Crystal & Space group & Method & Result \\
\hline
HfTi2Bi & P4/mmm & DFT-r2SCAN & absorptive part of the interband relative permittivity at 0.5 eV 34; absorptive part of the interband relative permittivity at 0.75 eV 28; absorptive part of the interband relative permittivity at 1 eV 26; absorptive part of the interband relative permittivity at 1.25 eV 24; absorptive part of the interband relative permittivity at 1.5 eV 23; absorptive part of the interband relative permittivity at 2 eV 25 \\
Ti3InC2 & P6_3/mmc & DFT-r2SCAN & absorptive part of the interband relative permittivity at 0.5 eV 47; absorptive part of the interband relative permittivity at 0.75 eV 27; absorptive part of the interband relative permittivity at 1 eV 22; absorptive part of the interband relative permittivity at 1.25 eV 19; absorptive part of the interband relative permittivity at 1.5 eV 18; absorptive part of the interband relative permittivity at 2 eV 22 \\
La4IrGa3 & Pmm2 & DFT-r2SCAN & absorptive part of the interband relative permittivity at 0.5 eV 67; absorptive part of the interband relative permittivity at 0.75 eV 51; absorptive part of the interband relative permittivity at 1 eV 35; absorptive part of the interband relative permittivity at 1.25 eV 28; absorptive part of the interband relative permittivity at 1.5 eV 24; absorptive part of the interband relative permittivity at 2 eV 20 \\
Nb3V3Rh2 & Pmm2 & DFT-r2SCAN & absorptive part of the interband relative permittivity at 0.5 eV 111; absorptive part of the interband relative permittivity at 0.75 eV 86; absorptive part of the interband relative permittivity at 1 eV 62; absorptive part of the interband relative permittivity at 1.25 eV 57; absorptive part of the interband relative permittivity at 1.5 eV 56; absorptive part of the interband relative permittivity at 2 eV 41 \\
BaLaMg2In2 & P-3m1 & DFT-r2SCAN & absorptive part of the interband relative permittivity at 0.5 eV 17; absorptive part of the interband relative permittivity at 0.75 eV 21; absorptive part of the interband relative permittivity at 1 eV 26; absorptive part of the interband relative permittivity at 1.25 eV 21; absorptive part of the interband relative permittivity at 1.5 eV 25; absorptive part of the interband relative permittivity at 2 eV 21 \\
La2Y2Rh3 & I2_13 & DFT-r2SCAN & absorptive part of the interband relative permittivity at 0.5 eV 55; absorptive part of the interband relative permittivity at 0.75 eV 39; absorptive part of the interband relative permittivity at 1 eV 41; absorptive part of the interband relative permittivity at 1.25 eV 26; absorptive part of the interband relative permittivity at 1.5 eV 27; absorptive part of the interband relative permittivity at 2 eV 23 \\
Sr3Ag2Au4 & C2/m & DFT-r2SCAN & absorptive part of the interband relative permittivity at 0.5 eV 46; absorptive part of the interband relative permittivity at 0.75 eV 22; absorptive part of the interband relative permittivity at 1 eV 11; absorptive part of the interband relative permittivity at 1.25 eV 9.4; absorptive part of the interband relative permittivity at 1.5 eV 15; absorptive part of the interband relative permittivity at 2 eV 12 \\
TiTa6Ru2 & C2/m & DFT-r2SCAN & absorptive part of the interband relative permittivity at 3 eV 20; absorptive part of the interband relative permittivity at 5 eV 14 \\
CaPd4Bi2 & P4_2/mnm & DFT-r2SCAN & absorptive part of the interband relative permittivity at 3 eV 8.2; absorptive part of the interband relative permittivity at 5 eV 5.0 \\
Mg8Pt2Ga & C2/m & DFT-r2SCAN & absorptive part of the interband relative permittivity at 0.5 eV 104; absorptive part of the interband relative permittivity at 0.75 eV 69; absorptive part of the interband relative permittivity at 1 eV 48; absorptive part of the interband relative permittivity at 1.25 eV 32; absorptive part of the interband relative permittivity at 1.5 eV 26; absorptive part of the interband relative permittivity at 2 eV 19 \\
Li3Pd4Ge & I4/mmm & DFT-r2SCAN & absorptive part of the interband relative permittivity at 3 eV 9.0; absorptive part of the interband relative permittivity at 5 eV 4.4 \\
CaLaSn6 & P4/mmm & DFT-r2SCAN & absorptive part of the interband relative permittivity at 3 eV 9.9; absorptive part of the interband relative permittivity at 5 eV 5.7 \\
Sr2MgAg3 & Cm & DFT-r2SCAN & absorptive part of the interband relative permittivity at 3 eV 4.0; absorptive part of the interband relative permittivity at 5 eV 3.0 \\
Nb5W3 & P4/mmm & DFT-r2SCAN & absorptive part of the interband relative permittivity at 3 eV 20; absorptive part of the interband relative permittivity at 5 eV 26 \\
PbCrO3 & Pm-3m & r²SCAN+U & absorptive part of the interband relative permittivity at 3 eV 4.1; absorptive part of the interband relative permittivity at 5 eV 10 \\
Zr3Tc2Cu & P4/mmm & DFT-r2SCAN & absorptive part of the interband relative permittivity at 0.5 eV 36; absorptive part of the interband relative permittivity at 0.75 eV 20; absorptive part of the interband relative permittivity at 1 eV 20; absorptive part of the interband relative permittivity at 1.25 eV 24; absorptive part of the interband relative permittivity at 1.5 eV 21; absorptive part of the interband relative permittivity at 2 eV 20 \\
La2MgGa6 & P-3m1 & DFT-r2SCAN & absorptive part of the interband relative permittivity at 0.5 eV 52; absorptive part of the interband relative permittivity at 0.75 eV 43; absorptive part of the interband relative permittivity at 1 eV 58; absorptive part of the interband relative permittivity at 1.25 eV 46; absorptive part of the interband relative permittivity at 1.5 eV 38; absorptive part of the interband relative permittivity at 2 eV 31 \\
LiSrSnN & I4mm & DFT-r2SCAN & absorptive part of the interband relative permittivity at 0.5 eV 10; absorptive part of the interband relative permittivity at 0.75 eV 14; absorptive part of the interband relative permittivity at 1 eV 8.8; absorptive part of the interband relative permittivity at 1.25 eV 4.9; absorptive part of the interband relative permittivity at 1.5 eV 3.4; absorptive part of the interband relative permittivity at 2 eV 2.3 \\
La6SeBr8 & R-3 & r²SCAN+rVV10 & absorptive part of the interband relative permittivity at 3 eV 3.0; absorptive part of the interband relative permittivity at 5 eV 0.64 \\
SrMo6Te8 & R-3 & r²SCAN+rVV10 & absorptive part of the interband relative permittivity at 3 eV 16; absorptive part of the interband relative permittivity at 5 eV 10 \\
Sc6Rh7Al16 & Fm-3m & DFT-r2SCAN & absorptive part of the interband relative permittivity at 3 eV 11; absorptive part of the interband relative permittivity at 5 eV 9.9 \\
LaTc2Al2B & P4/mmm & DFT-r2SCAN & absorptive part of the interband relative permittivity at 3 eV 12; absorptive part of the interband relative permittivity at 5 eV 8.8 \\
MnFeIrSi & F-43m & DFT-r2SCAN & absorptive part of the interband relative permittivity at 0.5 eV 28; absorptive part of the interband relative permittivity at 0.75 eV 48; absorptive part of the interband relative permittivity at 1 eV 35; absorptive part of the interband relative permittivity at 1.25 eV 27; absorptive part of the interband relative permittivity at 1.5 eV 20; absorptive part of the interband relative permittivity at 2 eV 16 \\
CaPd4In2Ga & R-3m & DFT-r2SCAN & absorptive part of the interband relative permittivity at 3 eV 8.4; absorptive part of the interband relative permittivity at 5 eV 5.8 \\
La3Co2Si2N3 & I4/mmm & DFT-r2SCAN & absorptive part of the interband relative permittivity at 3 eV 7.7; absorptive part of the interband relative permittivity at 5 eV 5.8 \\
LaSc3Al4 & Pmma & DFT-r2SCAN & absorptive part of the interband relative permittivity at 0.5 eV 40; absorptive part of the interband relative permittivity at 0.75 eV 40; absorptive part of the interband relative permittivity at 1 eV 34; absorptive part of the interband relative permittivity at 1.25 eV 31; absorptive part of the interband relative permittivity at 1.5 eV 28; absorptive part of the interband relative permittivity at 2 eV 23 \\
Hf2NiIr & P2_1/m & DFT-r2SCAN & absorptive part of the interband relative permittivity at 0.5 eV 71; absorptive part of the interband relative permittivity at 0.75 eV 63; absorptive part of the interband relative permittivity at 1 eV 41; absorptive part of the interband relative permittivity at 1.25 eV 30; absorptive part of the interband relative permittivity at 1.5 eV 24; absorptive part of the interband relative permittivity at 2 eV 21 \\
BaRhPtGe2 & I-4m2 & DFT-r2SCAN & absorptive part of the interband relative permittivity at 3 eV 10; absorptive part of the interband relative permittivity at 5 eV 5.9 \\
NbZn3Al3 & R-3m & DFT-r2SCAN & absorptive part of the interband relative permittivity at 0.5 eV 35; absorptive part of the interband relative permittivity at 0.75 eV 34; absorptive part of the interband relative permittivity at 1 eV 19; absorptive part of the interband relative permittivity at 1.25 eV 9.9; absorptive part of the interband relative permittivity at 1.5 eV 8.5; absorptive part of the interband relative permittivity at 2 eV 12 \\
Zn2Ga5Al2 & Ima2 & DFT-r2SCAN & absorptive part of the interband relative permittivity at 3 eV 11; absorptive part of the interband relative permittivity at 5 eV 2.3 \\
La2Ga5Al & Amm2 & DFT-r2SCAN & absorptive part of the interband relative permittivity at 3 eV 13; absorptive part of the interband relative permittivity at 5 eV 11 \\
Ca2Ni12P7 & P-6 & DFT-r2SCAN & absorptive part of the interband relative permittivity at 0.5 eV 73; absorptive part of the interband relative permittivity at 0.75 eV 47; absorptive part of the interband relative permittivity at 1 eV 39; absorptive part of the interband relative permittivity at 1.25 eV 28; absorptive part of the interband relative permittivity at 1.5 eV 19; absorptive part of the interband relative permittivity at 2 eV 16 \\